Computed values

According to PW6B95-D3(BJ)//ωB97X-D3(BJ), the vapor-phase silylation Cu(acac)2 + SiH2Cl2 → Cu(SiHCl2)(acac) + Hacac (Hacac: acetylacetone (enol), acac: acetylacetonate) (remark: not checked against measurements) has an enthalpy of reaction at 298 K of 109.5 kJ/mol. According to r2SCAN+rVV10//rev-vdW-DF2, the reaction SiH3CH3* → SiH2CH3* + H* on Si-terminated Mo5Si3(110) (remark: not checked against measurements) has a ΔE_rxn (species adsorbed separately) of -0.70 eV. According to DFT (PBEsol), an individual Y atom on an uncovered AlN(10-10) substrate (remark: the same calculation in r2SCAN+rVV10 missed its lab check on metal adatoms) has an energy of adsorption from the free atom (negative for stable adsorption) of -4.564 eV. At the r2SCAN+rVV10 level, a shorted capacitor of monoclinic (P21/c) Hf0.5Zr0.5O2 (001) between Ni(001) electrodes (8 cation planes thick, ordered alloy, clamped to the polar phase's lattice, twofold axis a along the polar phase's long axis, fcc Ni strained to fit the film, abrupt single-domain model) (remark: not checked against measurements) shows an energy relative to the same capacitor with the film in the polar phase of -43 meV per formula unit and a contribution of both interfaces and the field to the energy difference from the polar capacitor of -0.08 J m-2. At the HSE06 ΔSCF on r2SCAN geometries level, a Ga atom (neighbours O at 1.84, 1.84 and 1.87 Å; H at 1.60 Å; nearest metal Zn at 2.97 Å; 1.6 Å from the defect) at an O vacancy holding one H (charge +1; as H on metal; the missing O was bonded to 3 Ga; nearest metals Ga at 1.9 Å, Ga at 2.0 Å, Ga at 2.3 Å, Ga at 3.4 Å and Ga at 3.4 Å) in a-Ga-Zn-O (cation ratio Ga:Zn = 5:1) (remark: not checked against measurements; a learned potential made the glass; without the cell's charged background, about 0.2 eV higher per unit of positive charge) shows a Ga 2p chemical shift in binding energy, referenced to the average of all Ga sites in the defect-free film of 0.25 eV. At the PBEsol on HSE06 geometries level, the (In_Sn–In_Sn) defect complex in rutile tin(IV) oxide (charge +1, spin 3/2, about C1 symmetry, nucleus: In with 6 O at 2.07 to 2.30 Å, part of the defect, 2.29 Å from the atom with the most spin) (remark: a lower, rearranged state exists; a state with opposed spins is lower; the ground state is unsure; not a gapped ground state in this method) shows a NQCC of ¹¹⁵In of 183 MHz and a site spin magnetisation (Voronoi-cell integration) of -0.008 electrons. According to LAK on r2SCAN geometries, an O atom (bonded to 3 In and 1 Ga at 1.90 to 2.34 Å) in amorphous In-Ga-Zn-O (In:Ga:Zn = 2:3:1) (defect-free, quenched sample 3) (remark: such values missed their lab check; a learned potential made the glass) has a nuclear quadrupole coupling constant C_Q of ¹⁷O of 2.44 MHz. According to r2SCAN meta-GGA, the (C_i–Bi_Si) defect complex in elemental silicon (in its lowest form at each charge) has a defect relaxation volume in charge state +1 at E_F = E_VBM of 24.8 Å^3, a relaxation volume of the defect with charge +1, electron chemical potential at the CBM of 22.0 Å^3, a lowest (most negative or least positive) strain derivative of the formation energy among defect orientations, (001) biaxial tension, charge state +1, Fermi level at the valence band maximum of -274 meV/%, a max. slope of formation energy vs. (001) biaxial tensile strain across orientational variants of the defect, q = +1, E_F = VBM of -21 meV/%, a strain derivative of the defect formation energy for uniaxial stress along [110] (tensile strain positive), charge state +1, E_F at the VBM, minimum over defect orientations of -151 meV/% and a strain coefficient of the formation energy (tension positive) for uniaxial loading along [110] with free lateral relaxation, most positive over orientations, charge +1, Fermi level at E_V of 30 meV/%.